Calculated properties

Compound & Symmetry & Case & Theory & Remark & Result \\
\hline
Ge(111), with one H on each top Ge atom & - & etch step (*Ge)SiBr3 + HF(g) → *GeH + SiBr3F(g) (HF breaking the last Si-Ge back bond), 1.25 nm² cell & r2SCAN+rVV10 & not checked against measurements & reactant adsorption energy (negative if bound) -0.24 eV; relative energy of the separated products (separated reactants = 0) -0.74 eV; adsorbed product complex energy with respect to the isolated reactants -1.01 eV; desorption energy E$_{des}$ of the volatile product 0.27 eV \\
amorphous mixed oxide of indium, gallium and zinc in the atomic proportions 1:2:1 & - & O atom (bonded to 1 In and 2 Ga at 1.88 to 2.15 Å), defect-free, quenched sample 8 & r2SCAN & such values missed their lab check; a learned potential made the glass & electric quadrupole coupling constant C_Q of the O-17 nucleus -4.15 MHz; quadrupolar asymmetry 0.57 \\
free-standing θ-Al$_{2}$O$_{3}$(010) slab (C2/m) with 10 cation layers & - & indexed on a 11.8 × 2.9 × 5.6 Å cell, with 3 HF taken up on each face per 64 Å² cell & r2SCAN+rVV10 & the same calculation in HSE06 missed its lab check; sensitive to the arrangement of H; the k-mesh can miss a band edge & mean bulk-based ionization potential (IP) of the top and bottom surfaces 8.27 eV \\
the reaction CH3OH* → CH3O* + H* on Mo(321) precovered with 2.7 CH2CHCH2 per nm² & - & 1.11 nm² cell & RPBE//rev-vdW-DF2 & the reactant is unbound in this method, so this means little & energy barrier for the surface reaction from the adsorbed initial state 0.13 eV \\
the reaction AlH3(N(CH3)3)* → AlH3* + N(CH3)3* on Al-terminated RuAl(100) precovered with 1.9 dmbd per nm² & - & 1.61 nm² cell, dmbd: 2,3-dimethylbutadiene & harmonic transition-state theory on optB88-vdW//rev-vdW-DF2 & the same calculation in rev-vdW-DF2 missed its lab check on clean surfaces' barriers; only an estimate, as no saddle converged; may be too fast, as any rise to the separated fragments isn't counted & decadic logarithm of the forward rate coefficient in s⁻¹ at 200 °C 3.7; decadic logarithm of the forward rate coefficient in s⁻¹ at 300 °C 5.5; decadic logarithm of the forward rate coefficient in s⁻¹ at 400 °C 6.8; log10 of the reactive sticking coefficient at 300 °C, neglecting site blocking by the layer 0.0 \\
diplatinum silicide & I4/mmm, no. 139 & freestanding nanowire (growth direction [001], diameter 0.63 nm), 12 atoms per repeat, as Pt8Si4, 300 K, current along the wire & PBEsol on rescaled r2SCAN geometries & not checked against measurements & ballistic conductance G$_{b}$ 2.98 G₀; area-normalized ballistic conductance 0.747 ×10¹⁵ S/m²; ballistic conductance per area normalized to the bulk value 0.745; σ/σ$_{bulk}$ in the constant relaxation time approximation with τ = τ$_{bulk}$ 0.239 \\
amorphous mixed oxide of indium, gallium and zinc in the atomic proportions 5:1:3 & - & O atom (bonded to 3 In; 3.78 Å from the defect) at interstitial H (charge +1; as a hydroxyl; nearest metals Zn at 2.4 Å, Ga at 2.4 Å, In at 2.4 Å, In at 2.5 Å and Zn at 2.6 Å) & LAK on r2SCAN geometries & such values missed their lab check; a learned potential made the glass & electric quadrupole coupling constant C_Q of the O-17 nucleus 4.16 MHz \\
niobium & Im$\bar{3}$m, no. 229 & $\mathrm{F_{i}}$, most stable site, F next to 6 Nb, F taken from F2 gas & RPBE on rescaled r2SCAN geometries & not checked against measurements & energy of solution ΔE$_{sol}$ (ZPE not included) -1.40 eV; E$_{sol}$ incl. r2SCAN ZPE -1.37 eV \\
monoclinic zirconia & P2$_{1}$/c, no. 14 & $\mathrm{Y_{Zr}}$, charge +1, spin 1, about C1 symmetry, nucleus: O with 2 Zr at 2.12 to 2.14 Å, 1 O at 2.26 Å and 1 Y at 2.26 Å, 2.65 Å from the atom with the most spin & DD-PBE0 on HSE06 geometries & a lower, rearranged state exists & ¹⁷O hyperfine coupling (A$_{xx}$ + A$_{yy}$ + A$_{zz}$)/3 -30.7 MHz; anisotropic ¹⁷O hyperfine coupling constant b (A∥ = a + 2b) -36.4 MHz; ¹⁷O quadrupole coupling constant -8.36 MHz; ∫(ρ↑ − ρ↓) dV over the atom's Voronoi cell 0.466 electrons \\
gaseous ZrCl3(hmds) & - & name: (bis(trimethylsilyl)amido)trichlorozirconium & ωB97M-V without VV10//ωB97X-D3(BJ) & - & molecular dipole moment 4.11 D \\
F-for-O substitution in amorphous Ga-Zn oxide with 1 Ga to every 1 Zn & - & at an O site originally bonded to Ga at 1.85 Å, Ga at 1.86 Å, Ga at 1.87 Å & HISS & a learned potential made the glass; not checked against measurements; one site in one model & Fermi level, counted upwards from the conduction band minimum, at which the ion takes two electrons and parts into a neutral O vacancy and a distant ion (charge +1) -0.69 eV \\
the reaction Ir(C2H4)2(Cp)* → Ir(C2H4)(Cp)* + C2H4* on Ir(211) precovered with 1.6 (Cp) per nm² & - & 1.82 nm² cell & RPBE//rev-vdW-DF2 & the clean surface was searched harder than the layer; the clean surface's value is doubtful & ΔE$_{TS}$ relative to the clean surface (gas-phase reference for both) 3.30 eV \\
S_Ti defect at a depth of 1.3 Å in Si-terminated C49-TiSi$_{2}$(021) & - & axes a < c < b, S relaxes off the site & r2SCAN+rVV10 on rescaled rev-vdW-DF2 geometries & the same calculation in rev-vdW-DF2 missed its lab check on pure metals; the real surface would probably be partly covered by its own adatoms; metastable, as the impurity lies lower away from the site; reference state: metastable, as a structure with a displaced host atom lies lower & segregation energy ΔE$_{seg}$ referenced to a like site 4.5 Å beneath the surface (negative values favour this site) -1.93 eV \\
rutile tin dioxide & - & $\mathrm{N_{O}}$-$\mathrm{Zn_{Sn}}$, charge +2, C1 symmetry, local vibrational mode: the highest of 2 found about its light atoms & HSE06 at r2SCAN's lattice & its lab check passed, but had no case like this & harmonic frequency ω 1119 cm^-1 \\
SiH3(NiPr2) adsorbed on bare GaN(10-10) & - & coverage 1.01 per nm², intact & HSE06-D3//r2SCAN+rVV10 & not checked against measurements; at best metastable, as a reacted form is lower in r2SCAN+rVV10 & adsorption energy, defined as E(adsorbate/surface) − E(surface) − E(free adsorbate) -1.51 eV \\
a-InGaZnO$_{4}$ surface at a coverage of 6.9 OH/nm² & - & band of the antisymmetric C-H stretch of CH3 bonded to C (4 modes per cell) at the reacting site after the step O-AlMe(OiPr)* + H2O → O-Al(OH)(OiPr)* + CH4 (earlier: AlMe2(OiPr) monomer binds at O-H and loses Me as CH4), 1.2 nm² cell & r2SCAN+rVV10 & such values missed their lab check in r2SCAN+rVV10; one small patch, and a learned potential made the glass; the product may have lower forms & mean harmonic wavenumber weighted by IR intensity 3095 cm^-1; anharmonicity-corrected wavenumber (Morse model) 2968 cm^-1; ω$_{harm}$ (D in place of H) 2292 cm^-1 \\